DFT results

Compound & Case & Functional & Shortest W-Si distance from the solute [Å] & Shortest W-Mo distance from the solute [Å] & q$_{Bader}$ of the W solute [e] & V$_{Voronoi}$ of the W solute [Å3] \\
\hline
W substituting for Si at the (112)[1-10] symmetric tilt grain boundary in C11b MoSi2 & most stable site, one solute atom per 0.82 nm² & r²SCAN & 2.41 & 2.60 & 0.31 & 16.1 \\